DFT results

Ti2V2Pt [I4/mmm] | GGA-PBEsol | resistivity ρ at 300 K: 36.1 μΩ-cm
RbLi7O4 [P-43m] | GGA-PBEsol | calculated band gap: 3.41 eV
Rb4IBr3F4 [Amm2] | GGA-PBEsol | static εr: 9.0
ZnPbF6 [R-3] | vdW-DF-cx (remark: doubtful: it includes the strain energy of another functional's geometry) | formation energy per atom: -2.09 eV per atom
Ba4H4At3Cl [I4mm] | WC (remark: doubtful: it includes the strain energy of another functional's geometry) | enthalpy of mixing ΔH_mix from the P4/nmm end members BaHAt and BaHCl: 24.35 meV per atom
HgBe3S2Se2 [Pmm2], (001) in-plane biaxial strain of -0.8% | HISS | calculated band gap: 2.70 eV
strontium hafnate [Imma] | HSE | calculated band gap: 5.64 eV; vs experiment: SrHfO3 (cubic perovskite, Pm-3m): band gap = 6.1 eV
MoTa2NbC4 [P4/mmm] | r²SCAN+rVV10 (remark: doubtful: it includes the strain energy of another functional's geometry) | formation energy per atom: -0.49 eV per atom
Sr2CdO2Br2 [C2/m] | MACE-MPA-0 (machine-learned potential) | lowest optical phonon frequency at Γ (imaginary shown as negative): 62.92 cm⁻¹
Ti2Rh2SbAs [P-4m2] | GGA-PBEsol (remark: doubtful) | mean clamped-ion dielectric constant: 18.98 | long-wavelength refractive index n∞ averaged over polarisation directions: 4.356
Sn3NO4F3 [R3] | r²SCAN+rVV10 | effective mass of electrons: 1.95 m0
Mg2LaAs2 [P-3m1] | r²SCAN | resistivity ρ at 300 K: 65.8 μΩ-cm